Simulation summary

An N atom (in C9H24HfN3; bonded to 2 C and Hf; one of 3 alike) of the adsorbed product of the step O-H* + Hf(NEtMe)4 → O-Hf(NEtMe)3* + HNEtMe on hydroxylated α-Al2O3(0001) slab carrying 15.3 bridging OH groups per square nanometer of surface (at a coverage of 0.73/nm²) was studied in r²SCAN on r²SCAN+rVV10 geometries (remark: the product may have lower forms), where its spread of the N 1s initial-state shifts across like atoms (highest minus lowest) equals 0.40 eV.